{"compound": "single F-for-O substitution in an amorphous oxide with cation composition In:Ga:Zn = 2:3:1", "system": "at an O site originally bonded to Ga at 1.94 Å, Ga at 2.06 Å, In at 2.23 Å, In at 2.37 Å", "method": "HISS", "remark": "a learned potential made the glass; not checked against measurements; one site in one model", "incorporation energy of ½F₂ into the O vacancy (initial charge 0, final charge +1, Fermi energy at the CBM, negative if exothermic) [eV]": -4.92, "incorporation energy of ½F₂ into the O vacancy (initial charge +2, final charge +1, Fermi energy at the CBM, negative if exothermic) [eV]": -5.49}